{"compound": "cesium silver bismuth chloride double perovskite", "space_group": "Fm-3m", "system": "-1.2% biaxial strain in the (111) plane", "method": "r2SCAN", "average electron effective mass [m₀]": 0.38}
{"compound": "Hf2N2O", "space_group": "Cmcm", "system": "on the lattice of Ti2N2O", "method": "PBEsol", "remark": "doubtful", "average electron effective mass [m₀]": 0.22}
{"compound": "ordered Hf0.5Zr0.5O2", "space_group": "Pc", "system": "+2.4% uniaxial strain along [010], other dimensions held", "method": "PBE", "remark": "doubtful", "average electron effective mass [m₀]": 1.99}
{"compound": "ordered Mg0.5Zn0.5GeO3", "space_group": "Cm", "method": "r2SCAN", "average electron effective mass [m₀]": 0.27}